DFT results

An oxygen atom occupying a nitrogen lattice site (O_N) in gamma-germanium(IV) nitride (substituted fraction x = 1/16) was studied in MACE-MPA-0 (machine-learned potential), where its substitution energy equals -1.9 eV.